Calculated properties

- cleavage of hydrogen from surface-bound CH3N(CH3)CH2CH2NCH2, with CH3N(CH3)CH2CH2NCH and H both staying adsorbed, on Ni2Al3(10-11) terminated by aluminum: RPBE//rev-vdW-DF2 energy barrier for the surface reaction from the adsorbed initial state 0.72 eV, apparent activation energy relative to the gas-phase reactant -1.00 eV
- Si3H8* ⟶ SiH3SiHSiH3* + H* on a 6.3 nm⁻² Cl-precovered, Si-terminated PtSi(011) surface (b < a < c), 1.58 nm² surface supercell: rev-vdW-DF2 (remark: this method missed its lab check on clean surfaces' barriers; the surface itself rearranges) energy barrier for the surface reaction from the adsorbed initial state 0.76 eV, reverse activation barrier from the separately adsorbed products 0.60 eV, apparent activation energy relative to the gas-phase reactant 0.39 eV
- Rh(CH2CHCH2)(CO)2* → Rh(CH2CCH2)(CO)2* + H* step on RhSi(011) with Si termination, MnP prototype, axes b < a < c, and 7.6 Cl per nm² preadsorbed, 1.58 nm² surface supercell: RPBE//rev-vdW-DF2 (remark: the layer rearranges into a higher form than its reference, and a lower one may exist; the barrier may be too low, as DFT didn't follow the whole path; the reactant is unbound in this method, so this means little) energy barrier for the surface reaction from the adsorbed initial state 0.72 eV
- N2O* → N2* + O* on Mo(110) already carrying 8.9 × 10¹⁴ Cl adatoms/cm², 1.12 nm² surface supercell: optB88-vdW//rev-vdW-DF2 (remark: the same calculation in rev-vdW-DF2 missed its lab check on clean surfaces' barriers; the layer rearranges into a higher form than its reference, and a lower one may exist; an adsorbed state may be short-lived; the barrier may be far too high, as the path may not begin at the reactant's lowest pose) energy barrier for the surface reaction from the adsorbed initial state 0.43 eV
- the reaction Hf(N(CH3)2)3(NH2)(Cp)* → Hf(HN(CH3)2)(N(CH3)2)2Cp(NH)* on Hf/N-terminated HfN(100): optB88-vdW//rev-vdW-DF2 (remark: the same calculation in rev-vdW-DF2 missed its lab check; a much lower path may exist) energy barrier for the surface reaction from the adsorbed initial state 1.98 eV
- elementary step Al(CH3)F2* → AlF2* + CH3* on the Al-terminated D0₂₃-ZrAl3(110) slab: r2SCAN+rVV10//rev-vdW-DF2 (remark: the same calculation in rev-vdW-DF2 missed its lab check; the top lies below the separated reactants or products) energy barrier for the surface reaction from the adsorbed initial state 0.44 eV, apparent activation energy relative to the gas-phase reactant -1.82 eV
- H abstraction from CH3CH2I* forming CH3CHI* and H* on Ru(0001) functionalized with 2.5 acac per nm², 1.59 nm² cell, acac: acetylacetonate: rev-vdW-DF2 (remark: this method missed its lab check on clean surfaces' barriers; the barrier may be too high, as the path starts above the reactants' lowest state) energy barrier for the surface reaction from the adsorbed initial state 1.94 eV, reverse activation barrier from the separately adsorbed products 0.98 eV, apparent activation energy relative to the gas-phase reactant 0.32 eV
- the reaction CH3C* → CH2C* + H* on Ir(100): optB88-vdW//rev-vdW-DF2 (remark: the same calculation in rev-vdW-DF2 missed its lab check) energy barrier for the surface reaction from the adsorbed initial state 0.87 eV
- dissociation of adsorbed CH4 into adsorbed CH3 and H on Rh(100): optB88-vdW//rev-vdW-DF2 (remark: the same calculation in rev-vdW-DF2 missed its lab check) energy barrier for the surface reaction from the adsorbed initial state 0.56 eV, apparent activation energy relative to the gas-phase reactant 0.37 eV
- reaction Ni(Me-amd)2* → Ni(Me-amd)* + Me-amd* on Ni(111), Me-amd: N,N'-dimethylacetamidinate: optB88-vdW//rev-vdW-DF2 (remark: the same calculation in rev-vdW-DF2 missed its lab check; the barrier may be too low, as DFT didn't follow the whole path) energy barrier for the surface reaction from the adsorbed initial state 0.85 eV, apparent activation energy relative to the gas-phase reactant -2.52 eV
- the reaction CoCp(CO)2* → Co(CO)2* + (Cp)* on Co/Si-terminated CoSi(100) precovered with 5.1 I per nm², 1.56 nm² cell: r2SCAN+rVV10//rev-vdW-DF2 (remark: the same calculation in rev-vdW-DF2 missed its lab check on clean surfaces' barriers; DFT didn't follow the whole path; the slab's lower magnetic state isn't used) energy barrier for the surface reaction from the adsorbed initial state 1.63 eV, apparent activation energy relative to the gas-phase reactant 0.96 eV
- reaction Al(N(CH3)2)2(Me-amd)* → Al(N(CH3)2)(Me-amd)* + N(CH3)2* on Al/Cu-terminated θ-CuAl2(101), Me-amd: N,N'-dimethylacetamidinate: rev-vdW-DF2 (remark: this method missed its lab check) energy barrier for the surface reaction from the adsorbed initial state 0.65 eV, apparent activation energy relative to the gas-phase reactant -1.58 eV
- CHNC* → CH* + CN* on Pt(111): optB88-vdW//rev-vdW-DF2 (remark: the same calculation in rev-vdW-DF2 missed its lab check) energy barrier for the surface reaction from the adsorbed initial state 1.02 eV
- reaction SiH2Cl2* → SiH2Cl* + Cl* on Si-terminated TaSi2(10-12) precovered with 7.9 CH3O per nm², 1.53 nm² surface supercell: RPBE//rev-vdW-DF2 (remark: the surface itself rearranges; the layer rearranges into a lower form than its reference; an adsorbed state may be short-lived; it may split as it lands; the layer has a lower arrangement that the search missed; the saddle has no imaginary mode on a rigid slab; counts from the reactant's rearranged layer; the top may be too high, as its layer is in a higher form than the reactant's; the search may have missed a lower arrangement of the layer; may include a further rebuilding of the surface; a lower path, on which other bonds change too, may exist; the barrier may be too low, as DFT didn't follow the whole path; the reactant is unbound in this method, so this means little) energy barrier for the surface reaction from the adsorbed initial state 2.22 eV
- the reaction MoOCl4* → MoOCl3* + Cl* on Si-terminated Mo3Si(110) precovered with 17.7 Mo per nm², 1.35 nm² cell: rev-vdW-DF2 (remark: this method missed its lab check on clean surfaces' barriers; an adsorbed state may be short-lived; it may split as it lands) energy barrier for the surface reaction from the adsorbed initial state 0.26 eV
- Hf(CH3)* → Hf* + CH3* on the Si-terminated HfSi(210) surface (b < c < a setting): RPBE//rev-vdW-DF2 energy barrier for the surface reaction from the adsorbed initial state 1.41 eV
- CHCC(ads) → CCC(ads) + H(ads) on RuAl(110) with mixed Al/Ru termination: optB88-vdW//rev-vdW-DF2 (remark: the same calculation in rev-vdW-DF2 missed its lab check) energy barrier for the surface reaction from the adsorbed initial state 0.98 eV
- reaction Co(iPr-amd)2* → Co(CH3CH(CH3)NC(CH2)NCH(CH3)CH3)(iPr-amd)* + H* on Si-terminated CoSi2(111) precovered with 16.1 Si per nm², 1.49 nm² cell, iPr-amd: N,N'-diisopropylacetamidinate: RPBE//rev-vdW-DF2 (remark: may be bound too weakly, as this method favours another spin; the reactant is unbound in this method, so this means little) energy barrier for the surface reaction from the adsorbed initial state 0.51 eV
- the reaction SiIOCH(CH2N(CH3)2)(CH3)* → dmap* + SiI* on Ni/Si-terminated NiSi(010) (axes b < a < c), dmap: 1-dimethylamino-2-propoxide: rev-vdW-DF2 (remark: this method missed its lab check; the saddle has no imaginary mode on a rigid slab) energy barrier for the surface reaction from the adsorbed initial state 0.08 eV
- C54-TiSi2(111) surface step SiH2Cl2(a) → SiHCl2(a) + H(a) (Si-terminated, 4.4 CH3CH(CH3)O/nm² preadsorbed), 1.36 nm² surface supercell: RPBE//rev-vdW-DF2 (remark: the surface itself rearranges; the layer rearranges into a lower form than its reference; an adsorbed state may be short-lived; the layer has a lower arrangement that the search missed; counts from the reactant's rearranged layer; the top may be too high, as its layer is in a higher form than the reactant's; the search may have missed a lower arrangement of the layer; getting through the layer probably has a higher barrier; the reactant is unbound in this method, so this means little) energy barrier for the surface reaction from the adsorbed initial state 2.19 eV
- the reaction AlH(Me-amd)* → Al(Me-amd)* + H* on Cu(111), Me-amd: N,N'-dimethylacetamidinate: optB88-vdW//rev-vdW-DF2 (remark: the same calculation in rev-vdW-DF2 missed its lab check) energy barrier for the surface reaction from the adsorbed initial state 0.15 eV
- reaction SiH4* → SiH3* + H* on Ni-terminated δ-Ni2Si(100) (axes b < a < c) precovered with 2.9 PF3 per nm², 1.05 nm² surface supercell: r2SCAN+rVV10//rev-vdW-DF2 (remark: the same calculation in rev-vdW-DF2 missed its lab check on clean surfaces' barriers) energy barrier for the surface reaction from the adsorbed initial state 0.01 eV, apparent activation energy relative to the gas-phase reactant -1.93 eV, difference in gas-referenced transition-state energy between the covered and clean surfaces (covered − clean) -0.07 eV
- cleavage of hydrogen from surface-bound AlH3, with AlH2 and H both staying adsorbed, on NiAl(100) terminated by aluminum: optB88-vdW//rev-vdW-DF2 (remark: the same calculation in rev-vdW-DF2 missed its lab check) energy barrier for the surface reaction from the adsorbed initial state 0.40 eV, apparent activation energy relative to the gas-phase reactant -2.42 eV
- reaction Co(tmeda)(C2H4)* → Co(C2H4)* + tmeda* on Co(0001), tmeda: tetramethylethylenediamine: rev-vdW-DF2 (remark: this method missed its lab check; the barrier may be too low, as DFT didn't follow the whole path) energy barrier for the surface reaction from the adsorbed initial state 1.17 eV
- surface step Ir(CO)* → Ir* + CO* on the Si-terminated (011) facet of IrSi (axis convention b < a < c) at 15.3 Si/nm² precoverage, 1.57 nm² surface supercell: RPBE//rev-vdW-DF2 (remark: the surface itself rearranges; the layer rearranges into a lower form than its reference; an adsorbed state may be short-lived; the barrier may be far too high, as the path may not begin at the reactant's lowest pose; the layer is metastable; only an estimate, as no saddle converged; the top lies below the separated reactants or products) energy barrier for the surface reaction from the adsorbed initial state 0.44 eV
- AlCl2I* → AlCl2* + I* on Al/Cu-terminated η2-CuAl(001) (axes b < c < a): optB88-vdW//rev-vdW-DF2 (remark: the same calculation in rev-vdW-DF2 missed its lab check) energy barrier for the surface reaction from the adsorbed initial state 0.36 eV, apparent activation energy relative to the gas-phase reactant -2.03 eV
- the reaction Sc(Me-amd)3* → Sc(CH3NC(CH3)NCH2)(Me-amd)2* + H* on Al/Sc-terminated Al3Sc(111) precovered with 6.9 H per nm², 2.03 nm² cell, Me-amd: N,N'-dimethylacetamidinate: RPBE//rev-vdW-DF2 (remark: the layer rearranges into a higher form than its reference, and a lower one may exist; the search may have missed a lower arrangement of the layer; the reactant is unbound in this method, so this means little) energy barrier for the surface reaction from the adsorbed initial state 1.28 eV
- Br transfer to the surface (MoO2Br2* → MoO2Br* + Br*) on the Si-terminated (112) slab of tetragonal MoSi2 with a preadsorbed I layer of 5.6 atoms nm⁻², 1.24 nm² surface supercell: optB88-vdW//rev-vdW-DF2 (remark: the same calculation in rev-vdW-DF2 missed its lab check on clean surfaces' barriers; the surface itself rearranges; the layer rearranges into a higher form than its reference, and a lower one may exist; the search may have missed a lower arrangement of the layer) energy barrier for the surface reaction from the adsorbed initial state 1.23 eV, apparent activation energy relative to the gas-phase reactant -1.25 eV, difference in gas-referenced transition-state energy between the covered and clean surfaces (covered − clean) 1.70 eV
- SiHCl3* dissociating into SiCl3* and H* on Ru/Si-terminated RuSi (CsCl type) (110) precovered with 3.1 PF3 per square nanometre, 0.97 nm² surface supercell: r2SCAN+rVV10//rev-vdW-DF2 (remark: the same calculation in rev-vdW-DF2 missed its lab check on clean surfaces' barriers) energy barrier for the surface reaction from the adsorbed initial state 0.17 eV, apparent activation energy relative to the gas-phase reactant -0.34 eV
- surface step Mo((CH3)3CN)2(NH2)* → Mo((CH3)3CN)2* + NH2*, β-Mo2N(001), Mo/N termination: r2SCAN+rVV10//rev-vdW-DF2 (remark: the same calculation in rev-vdW-DF2 missed its lab check; the program warned about an electronic state) energy barrier for the surface reaction from the adsorbed initial state 0.56 eV
- reaction TiCpCl3* → TiCpCl2* + Cl* on Al-terminated Al3Ti(110) precovered with 5.0 C2H5 per nm², 1.4 nm² surface supercell: optB88-vdW//rev-vdW-DF2 (remark: the same calculation in rev-vdW-DF2 missed its lab check on clean surfaces' barriers; the program warned about an electronic state; the layer rearranges into a higher form than its reference, and a lower one may exist) energy barrier for the surface reaction from the adsorbed initial state 0.63 eV, apparent activation energy relative to the gas-phase reactant -0.02 eV